DFT results

compound & space group & case & functional & remark & result \\
\hline
V2CuAl & I4/mmm & - & BLYP & - & density of states within about 0.2 eV of the Fermi level 0.845 states/eV per atom; mean Fermi velocity 3.205 10⁵ m/s \\
HgCd4STe4 & R3m & - & r2SCAN & without LO-TO splitting & highest zone-center phonon frequency 265 cm-1 \\
Ag2InBSe4 & I-4 & - & PBEsol & without LO-TO splitting & highest zone-center phonon frequency 537 cm-1 \\
tin carbide (SnC) & Imm2 & on the lattice of GeC & r2SCAN & - & lowest optical phonon at the zone centre (negative if imaginary) -36.03 cm⁻¹ \\
Zr2RuZn & P4/mmm & - & PBEsol+DMFT & - & largest lasting moment of a d shell in the paramagnet 0.069 μB; largest instantaneous moment of a d shell 1.481 μB; mass enhancement of the quasiparticles 1.045 \\
ZrZnCoAl & F-43m & - & PET-OMat-S (machine-learned potential) & - & bulk modulus 134 GPa \\
silicon ditelluride (SiTe2) & I-42d & - & PBEsol & - & lowest optical phonon at the zone centre (negative if imaginary) 40.71 cm⁻¹; mean lattice thermal conductivity at 300 K 1.538 W/(m K); lattice thermal conductivity across the c axis at 300 K 1.355 W/(m K); lattice thermal conductivity along the c axis at 300 K 1.905 W/(m K); mean lattice thermal conductivity at 300 K with a single isotope of each element 1.573 W/(m K) \\
Ti3AuN & Pm-3m & +1% biaxial strain in the (001) plane & PBEsol & - & calculated band gap 0.00 eV \\